Within PBEsol, tetragonal TiNbMoRu4Ag (space group P4mm) (2/2 superlattice) is found to have a formation energy of -0.09 eV/atom.

Within SOGGA, orthorhombic hafnium zirconium cadmium carbide (HfZrCdC) (space group Amm2) (1/1 superlattice) (remark: doubtful: it includes the strain energy of another functional's geometry) is found to have a formation energy of -0.63 eV/atom.

Within LDA, rhombohedral scandium indium sulfide (Sc3InS6) (space group R3) (remark: doubtful: it includes the strain energy of another functional's geometry) is found to have a formation energy of -1.69 eV/atom.

monoclinic Rh2BiSbS2 (space group P2_1) (2/2 superlattice) was studied in vdW-DF2, where its hole mass (harmonic mean over directions) equals 0.384 m_e.

Within PET-OMat-S+D3(BJ) (machine-learned potential), AgPN2 (space group I-42d) is found to have an elastic constant C44 of 105.8 GPa, a highest zone-centre vibration of the computed cell of 1068 cm⁻¹, a Poisson's ratio (Hill average) of 0.306, a longitudinal speed of sound in a polycrystal of 6.870 km/s, a transverse speed of sound in a polycrystal of 3.630 km/s and an elastic Debye temperature of 543.7 K.

Within MACE-MPA-0 (machine-learned potential), LaYAu2O4 (space group P-3m1) (1 + 1 superlattice) is found to have a bulk modulus of 105 GPa.

trigonal Cs2MoI3Br3 (space group P3m1) (1/1 superlattice) was studied in SCAN, where its magnetic moment equals 0.22 μB/atom.

cubic barium bismuth nitride (BaBiN3) (space group Pm-3m) was studied in r2SCAN, where its lattice constant a equals 4.378 Å, its density equals 7.686 g/cm³, its mean distance to the nearest neighbour equals 2.370 Å and its mean distance from Bi to its 6 nearest neighbours equals 2.189 Å.